Simulation summary

With r2SCAN+rVV10, we obtain for TlNpI<sub>6</sub> [C2/m] a hole density of states mass of 1.8 m_e, an effective density of valence states at 300 K of 6.1e+19 per cm³ and a distance to the next valence band of its spin of 0.00 eV.
Calculations on YNaI4 [P2/m] with r2SCAN+rVV10 yield a hole density of states mass of 2.8 m_e, an effective density of valence states at 300 K of 1.2e+20 per cm³ and a distance to the next valence band of 0.00 eV.
Calculations on TlBrF [Pm] with r2SCAN+rVV10 yield a hole density of states mass of 1.4 m_e, an effective density of valence states at 300 K of 4.2e+19 per cm³ and a distance to the next valence band of 0.22 eV.
With r2SCAN+rVV10, we obtain for C4H5DyN2O7S [P21/c] a hole density of states mass of 3.4 m_e, an effective density of valence states at 300 K of 1.5e+20 per cm³ and a distance to the next valence band of 0.01 eV.
Calculations on LiHI3 [P-1] with r2SCAN+rVV10 yield a hole density of states mass of 4.2 m_e, an effective density of valence states at 300 K of 2.1e+20 per cm³ and a distance to the next valence band of 0.01 eV.
Calculations on Co(C<sub>10</sub>H<sub>8</sub>N<sub>2</sub>)(C<sub>2</sub>O<sub>4</sub>) [C2] with r2SCAN+rVV10 yield a hole density of states mass of 6.9 m_e, an effective density of valence states at 300 K of 4.5e+20 per cm³ and a distance to the next valence band of its spin of 0.17 eV.
Calculations on platinum(II) sulfate [I222] with r2SCAN+rVV10 yield a hole density of states mass of 11 m_e, an effective density of valence states at 300 K of 8.8e+20 per cm³ and a distance to the next valence band of 0.05 eV.
Calculations on lithium tetrachloroiodate [P2<sub>1</sub>/c] with r2SCAN+rVV10 yield a hole density of states mass of 8.9 m_e, an effective density of valence states at 300 K of 6.6e+20 per cm³ and a distance to the next valence band of 0.00 eV.
With r2SCAN+rVV10, we obtain for C<sub>13</sub>H<sub>8</sub>Cu<sub>2</sub>N<sub>2</sub>O<sub>5</sub> [C2/c] a hole density of states mass of 14 m_e, an effective density of valence states at 300 K of 1.3e+21 per cm³ and a distance to the next valence band of 0.00 eV.
Calculations on silicon diarsenide [Pnma] with r2SCAN+rVV10 yield a hole density of states mass of 1.3 m_e, an effective density of valence states at 300 K of 3.7e+19 per cm³ and a distance to the next valence band of 0.00 eV.
Calculations on C<sub>14</sub>H<sub>14</sub>CdN<sub>6</sub>O<sub>3</sub>S<sub>2</sub> [C2/c] with r2SCAN+rVV10 yield a hole density of states mass of 13 m_e, an effective density of valence states at 300 K of 1.2e+21 per cm³ and a distance to the next valence band of 0.00 eV.
With r2SCAN+rVV10, we obtain for o-silicon diphosphide [Pnma] a hole density of states mass of 2.0 m_e, an effective density of valence states at 300 K of 7.1e+19 per cm³ and a distance to the next valence band of 0.00 eV.
With r2SCAN+rVV10, we obtain for PdS2 [P21/c] a hole density of states mass of 2.0 m_e, an effective density of valence states at 300 K of 7.2e+19 per cm³ and a distance to the next valence band of 0.89 eV.
Calculations on KC<sub>6</sub>HO<sub>4</sub>Cl<sub>2</sub>·2H<sub>2</sub>O [P2<sub>1</sub>/c] with r2SCAN+rVV10 yield a hole density of states mass of 8.2 m_e, an effective density of valence states at 300 K of 5.9e+20 per cm³ and a distance to the next valence band of 0.00 eV.
With r2SCAN+rVV10, we obtain for PbSnI<sub>4</sub> [C2/m] a hole density of states mass of 1.9 m_e, an effective density of valence states at 300 K of 6.6e+19 per cm³ and a distance to the next valence band of 0.44 eV.
With r2SCAN+rVV10, we obtain for C<sub>2</sub>H<sub>6</sub>BiN<sub>9</sub>OS [P-1] a hole density of states mass of 4.4 m_e, an effective density of valence states at 300 K of 2.3e+20 per cm³ and a distance to the next valence band of 0.26 eV.